Simulation summary

HSE06 predicts that a Cd_Al center (site 1 of 2) in Ga2AlP3 (gallium aluminum phosphide) (Pm) (1 in 4) has a calculated maximum bandgap in the neighbourhood of the Fermi energy of 1.914 eV and a calculated highest occupied to lowest unoccupied eigenvalue gap of 0.000 eV.